compound, space group, case, theory, remark, result
SrCaGe, "P31m, no. 157", "La(Sr), 1-in-9 replacement", HSE06, -, calculated ε(lowest unoccupied) − ε(highest occupied) 0.000 eV
BaVS2O8, R-3, "Cr substituting for V, 1 in 4", HSE06, -, calculated ε(lowest unoccupied) − ε(highest occupied) 3.562 eV; total magnetic moment per cell 13 μB; max. atomic spin moment m_s 3.424 μB
Cd₂Sn₂AsSb₃, "C2, no. 5", "As(Sn) (q = 0), cell size N_atoms = 32", LDA, -, calculated ε(lowest unoccupied) − ε(highest occupied) 0.000 eV
ordered InP₀.₅Sb₀.₅, "P3m1, no. 156", "Sbᵢ (q = 0), cell size N_atoms = 36", AM05, -, calculated ε(lowest unoccupied) − ε(highest occupied) 0.000 eV
cesium copper tribromide, "C222₁, no. 20", "Va(Cu) (q = 0), cell size N_atoms = 40", r2SCAN+D3(BJ), doubtful, calculated ε(lowest unoccupied) − ε(highest occupied) 0.199 eV
MnTe₂S₆, "C2/m, no. 12", "Teᵢ (q = 0), cell size N_atoms = 27", B3LYP, "doubtful: the moment doesn't fit the electron count, so bands are partly filled on this k-mesh", calculated ε(lowest unoccupied) − ε(highest occupied) 0.000 eV; total magnetic moment per cell 10 μB; max. atomic spin moment m_s 3.880 μB
NaLiTe, "P6̄2m, no. 189", "Bi(Te) (next to 6 Li and 3 Na), Bi doping level: 11.1%", HSE06, -, calculated ε(lowest unoccupied) − ε(highest occupied) 0.000 eV
BaSr₂Sc₂O₆, "I4/mmm, no. 139", "Bi(Sr), 1-in-6 replacement", HISS, -, calculated ε(lowest unoccupied) − ε(highest occupied) 0.000 eV